{"formula": "NbSi5C6", "sg": "P3m1, No. 156", "xc": "MACE-MPA-0 (machine-learned potential)", "remark": "without LO-TO splitting", "ω_max(Γ) [cm-1]": 854}
{"formula": "Cu5Ni2", "sg": "C2/m, No. 12", "case": "biaxially strained by +3.6% in the (001) plane, cell otherwise fixed", "xc": "GGA-PBEsol", "remark": "doubtful", "DOS near E_F (about ±0.2 eV) [states/eV per atom]": 0.574, "total energy per atom referenced to zero strain [meV atom⁻¹]": 33.25}
{"formula": "ReSn3S6Se2", "sg": "P3m1, No. 156", "xc": "GGA-PBE", "calculated band-gap energy [eV]": 0.00}
{"formula": "InB3N4", "sg": "P-6m2, No. 187", "xc": "PBE+D3(BJ)", "atomic volume [Å3/atom]": 12.1}
{"formula": "SnCr2Na2O6", "sg": "C2/m, No. 12", "xc": "r²SCAN", "largest single-site spin moment (m_max) [μ_B]": 2.920}
{"formula": "Cd4P6ICl", "sg": "C2", "xc": "GGA-PBE", "ΔH_f [eV/atom]": -0.32}
{"formula": "NiPtGe2", "sg": "P2_1/m, No. 11", "case": "ε_biax = +0.75% in the (001) plane", "xc": "GGA-PBEsol", "atomic volume [Å3/atom]": 14.8}
{"formula": "Ni5Co3Mg4", "sg": "P6_3/mmc, No. 194", "xc": "GGA-PBE", "atomic volume [Å3/atom]": 13.1}
{"formula": "ZrIn3N4", "sg": "Pm-3m", "xc": "MACE-MPA-0 (machine-learned potential)", "atomic volume [Å3/atom]": 13.1}
{"formula": "Ge3Si", "sg": "P-4m2, No. 115", "case": "under uniaxial strain of +1.5% in the [100] direction", "xc": "GGA-PBE", "remark": "without LO-TO splitting", "ω_max(Γ) [cm-1]": 380}
{"formula": "GaInSe2", "sg": "I222, No. 23", "case": "under uniaxial strain of -1% in the [010] direction", "xc": "GGA-PBEsol", "atomic volume [Å3/atom]": 24.3}
{"formula": "Al4Se3S", "sg": "P3m1", "xc": "LDA", "remark": "doubtful: it includes the strain energy of another functional's geometry", "ΔH_f [eV/atom]": -0.74}
{"formula": "Zn7S4Se3", "sg": "R3m, No. 160", "xc": "r²SCAN", "electron effective mass [m₀]": 0.17}
{"formula": "GaIn2AlAs4", "sg": "P-42m, No. 111", "case": "under uniaxial strain of +0.8% in the [001] direction", "xc": "rSCAN", "electron effective mass [m₀]": 0.05}
{"formula": "WSnO5", "sg": "I4mm, No. 107", "case": "at 20 GPa", "xc": "HSE", "calculated direct gap E_g,dir [eV]": 1.573}
{"formula": "bixbyite La2O3", "xc": "WC", "calculated direct gap E_g,dir [eV]": 3.581, "experimental value": "La2O3 (C-form, Ia-3): optical gap 5.6 eV (film, onset of strong absorption, UV absorption edge)"}